DFT results

We ran transition-state theory on rev-vdW-DF2//r2SCAN+rVV10 on the reaction SiH3* + H* → SiH2* + H2(g) (elimination from an adsorbed fragment; the group's H leaves with the other site's H) at two neighbouring atoms of a step's edge (Si-SiH3 and Si-H) on stepped silicon (001)-(2×1) surface, nonrebonded SB edge structure, all other surface sites capped by H (4.73 nm² slab cell) (remark: not checked against measurements) and found that its log10 of the rate constant in s⁻¹ at 400 °C is -4.5, its log10 of the rate constant in s⁻¹ at 600 °C is -0.4, its log10 of the rate constant in s⁻¹ at 800 °C is 2.1 and its log10 of the rate constant in s⁻¹ at 1000 °C is 3.9. We ran transition-state theory on RPBE//r2SCAN+rVV10 on the reaction O-Ru(EtCp)* + H2O → O-Ru(OH)* + EtCpH (co-reactant's ligand exchange; following O-H* + Ru(EtCp)(dmpd) → O-Ru(EtCp)* + Hdmpd; the grafted Ru is bonded to one O and one OH of the surface; dmpd = 2,4-dimethylpentadienyl) on α-cristobalite SiO2(101) with 4.9 single silanols per nm² (1.63 nm² cell) (remark: r2SCAN+rVV10 missed its lab check on barriers; a lower path may exist; a spin crossing wasn't calculated; the products lie above the transition state) and found that its log10 k_ads→TS (k in s⁻¹) at 300 °C is 3.6 and its log10 k_ads→TS (k in s⁻¹) at 400 °C is 4.8.